First-principles data

cubic BaTiO3 (+1.2% biaxial strain in the (001) plane) was studied in SCAN, where its CBM effective mass equals 0.65 m₀. Experimentally, unstrained BaTiO3 (P4mm) has an electron mass of 6.5 m_e.

Within DFT-PBE, SnSi7C8 in R3m (-1.5% uniaxial strain along [0001]) (remark: doubtful: the gap is so narrow that the bands may be inverted) is found to have a CBM effective mass of 0.31 m₀.

Within DFT-PBE, monoclinic MgTiO3 in C2/m (+2% biaxial strain in the (001) plane) is found to have a CBM effective mass of 4.56 m₀.

Within DFT-PBE, tetragonal Na4LiBr5 in I4/mmm is found to have a CBM effective mass of 0.33 m₀.

Within DFT-PBE, trigonal ScInGaN3 in P3m1 (-1.6% biaxial strain in the (10-10) plane) (remark: doubtful) is found to have a CBM effective mass of 0.18 m₀.

rhombohedral Cd2SnGeO6 in R3 was studied in DFT-PBEsol, where its CBM effective mass equals 0.15 m₀.

Within RPBE, monoclinic ScGa2BP4 in Pm (at 4 GPa) is found to have a CBM effective mass of 0.52 m₀.

trigonal TiSiO4 in P321 was studied in DFT-r2SCAN, where its CBM effective mass equals 2.44 m₀.

MgLa2O4 in I4/mmm (-0.8% biaxial strain in the (001) plane) was studied in DFT-r2SCAN, where its CBM effective mass equals 0.55 m₀.

rhombohedral MnPSe3 in R-3 (+3% shear strain between [11-20] and [1-100]) was studied in DFT (LDA) (remark: doubtful: the k-points may have missed a band edge, or a crossing of bands), where its CBM effective mass equals 1.35 m₀.

trigonal SnMoTeO8 in P3m1 was studied in PBE+D3(BJ), where its CBM effective mass equals 0.50 m₀.

Within DFT-PBEsol, orthorhombic In2ClBr in Amm2 is found to have a CBM effective mass of 0.20 m₀.

Within GLLB-SC, MgZnSc4O8 in F-43m (-1.2% uniaxial strain along [001]) is found to have a CBM effective mass of 0.58 m₀.

Cu2GaAlS4 in I-4 was studied in vdW-DF2, where its CBM effective mass equals 0.17 m₀.

tetragonal SrAl2HfO6 in P4/mmm (at 3 GPa) was studied in DFT-PBE, where its CBM effective mass equals 0.59 m₀.

Within revTPSS, Pb3Zn2S3Se2 in R3m (on the lattice of Cd3Zn2S3Se2) (remark: doubtful: a control may not isolate what it is meant to, or may not be quite as described) is found to have a CBM effective mass of 0.54 m₀.

C in Ia-3 (+2.4% biaxial strain in the (110) plane, other dimensions held) was studied in SCC-DFTB (tight binding), where its CBM effective mass equals 0.53 m₀. When unstrained C (diamond, Fd-3m) is measured, the electron mass is 0.386 m_e (single crystal, conductivity, time-resolved cyclotron resonance).

Within PBEsol+D3, orthorhombic Al4PSb3 in Amm2 (on the lattice of Ga4PSb3) (remark: doubtful: the gap is so narrow that the bands may be inverted) is found to have a CBM effective mass of 0.12 m₀.

rhombohedral RbO3Br in R3m (on the lattice of CsO3Br) was studied in DFT-r2SCAN, where its CBM effective mass equals 0.89 m₀.

Within BLYP, rhombohedral BiSc3O6 in R3 is found to have a CBM effective mass of 1.41 m₀.

Within DFT-PBEsol, trigonal CsAu3AsCl in P3m1 is found to have a CBM effective mass of 0.18 m₀.

Sr2ZnWO6 in P21/c (-0.75% uniaxial strain along [010]) was studied in DFT-PBEsol (remark: doubtful), where its CBM effective mass equals 1.88 m₀.

Within PBEsol+SOC, a 2D slab of PbBi2Te4 is found to have a CBM effective mass of 0.11 m₀.

Within DFT-PBEsol, PbHfO3 in Amm2 (+1.2% biaxial strain in the (100) plane) is found to have a CBM effective mass of 0.34 m₀.